Calculated properties

compound & case & method & remark & transition-state energy relative to the gas-phase reactant [eV] \\
\hline
HBr(ads) → Br(ads) + H(ads) on Mo(321) with 7.2 Br atoms per nm² preadsorbed & 1.11 nm² surface supercell & RPBE//rev-vdW-DF2 & any barrier to entering the layer is left out; the saddle is mainly another motion than the bond's breaking & 0.62 \\
reaction Ru(C2H5)Cp(CO)2* → RuCp(CO)2* + C2H5* on Ru(10-15) precovered with 8.9 CO per nm² & 1.69 nm² surface supercell & r²SCAN+rVV10//rev-vdW-DF2 & the same calculation in rev-vdW-DF2 missed its lab check on clean surfaces' barriers; the barrier may be far too high, as the path may not begin at the reactant's lowest pose; any barrier to entering the layer is left out & -2.00 \\